According to rev-vdW-DF2//r²SCAN+rVV10, O-covered ZrN(100) at a coverage of 7.2 O atoms/nm², starting from the clean surface (0.84 nm² surface cell) (remark: a rebuilt layer, which a real surface needn't reach; the slab may be too thin) has a work function of 4.30 eV and a change in work function from the unmodified surface of 1.58 eV.
At the RPBE on rescaled r²SCAN geometries level, an unsupported nanowire of diameter 1.65 nm with its axis along [100], made of NbAs (space group I41md) (Nb21As21 per period, 42 atoms in total) (remark: this method missed its lab check on elements' work functions; partly reconstructed from the ideal cut) shows a work function of 3.87 eV.
At the rev-vdW-DF2 level, CH3O overlayer on CoSi2(110) with both Co and Si exposed (surface cell area 1.21 nm²) (remark: the surface itself rearranges) shows a work function (10.7 per nm²) of 2.80 eV and a mean Bader charge per adsorbate (10.7 per nm²) of -0.79 e.
According to rev-vdW-DF2//r²SCAN+rVV10, initially bare Rh(100), after adsorbing 3.5 Cl per nm² (1.15 nm² cell) (remark: r2SCAN+rVV10 missed its lab check on level shifts) has a work function of 5.08 eV and a change in work function from the unmodified surface of -0.30 eV.
According to rev-vdW-DF2, CH3O overlayer on RuAl(110) with both Al and Ru exposed (surface cell area 1.01 nm²) has a work function (5.9 per nm²) of 2.76 eV, a mean Bader charge per adsorbate (5.9 per nm²) of -0.86 e, a work function (7.9 per nm²) of 2.35 eV, a mean Bader charge per adsorbate (7.9 per nm²) of -0.85 e, a work function (8.9 per nm²) of 2.53 eV and a mean Bader charge per adsorbate (8.9 per nm²) of -0.81 e.
According to r²SCAN, an unsupported (111) film with a thickness of 1.24 nm, made of TiSi2 (space group Fddd) (a < b < c setting, 20 atomic layers, Si-terminated on both faces with the cut 0.28 Å above the next Si layer, ordered Cl adlayer of 4.4 atoms/nm² on the top face) (remark: this method missed its lab check on elements' work functions) has a work function (mean of the top and bottom faces) of 4.95 eV.
According to r²SCAN+rVV10, Br adsorbed on clean Ir(100), coverage 13.6 nm⁻² (1.18 nm² surface cell) (remark: a rebuilt layer, which a real surface needn't reach; this method missed its lab check on level shifts) has a work function of 6.07 eV and a change in work function from the unmodified surface of 0.34 eV.
According to r²SCAN, a free-standing 0.42 nm diameter [100] nanowire of ZrSi2 (space group Cmcm) (3 atoms per repeat, as ZrSi2) (remark: this method missed its lab check on elements' work functions; magnetic here, unlike the bulk, perhaps spuriously) has a work function of 4.03 eV.
At the r²SCAN level, an unsupported nanowire of diameter 0.56 nm with its axis along [100], made of Mo3Al (space group Pm-3n) (Al2Mo6 per period, 8 atoms in total) (remark: this method missed its lab check on elements' work functions) shows a work function of 4.00 eV.
At the rev-vdW-DF2 level, an adsorbed layer of CH3 on Al-terminated Ni2Al3(10-11) (surface cell area 1.21 nm²) shows a work function (10.8 per nm²) of 4.51 eV and a mean Bader charge per adsorbate (10.8 per nm²) of -0.71 e.
According to RPBE on rescaled r²SCAN geometries, an unsupported (111) film with a thickness of 2.92 nm, made of TaN (space group Fm-3m) (23 atomic planes thick, tantalum outermost on each side) (remark: this method missed its lab check on elements' work functions) has a work function of 4.79 eV.
According to rev-vdW-DF2, the atomic-F-covered Al-terminated D023-ZrAl3(110) surface (surface cell area 1.47 nm²) (remark: lies above a mixture of thinner and denser layers in rev-vdW-DF2) has a work function (4.1 per nm²) of 4.42 eV, a mean Bader charge per adsorbate (4.1 per nm²) of -0.98 e, a work function (6.1 per nm²) of 4.62 eV and a mean Bader charge per adsorbate (6.1 per nm²) of -0.98 e.
According to rev-vdW-DF2, a N(CH3)3 overlayer on the Al/Cu-terminated θ-CuAl2(101) surface (surface cell area 1.41 nm²) has a work function (2.8 per nm²) of 2.30 eV and a mean Bader charge per adsorbate (2.8 per nm²) of -0.13 e.
At the r²SCAN level, an unsupported (110) film with a thickness of 0.62 nm, made of CoSi (space group P213) (12-layer slab, both surfaces Si-terminated, cut 0.58 Å above the underlying Co/Si layer, ordered F overlayer at 3.7 atoms/nm² on the upper surface only) (remark: this method missed its lab check on elements' work functions; magnetic here, unlike the bulk, perhaps spuriously) shows a work function (mean of the top and bottom faces) of 5.15 eV.
At the r²SCAN level, an unsupported (10-10) film with a thickness of 0.37 nm, made of TaSi2 (space group P6222) (atomic layers: 5, termination: Si on both faces, as-cut spacing to next Si layer: 0.66 Å) (remark: this method missed its lab check on elements' work functions) shows a work function of 4.50 eV.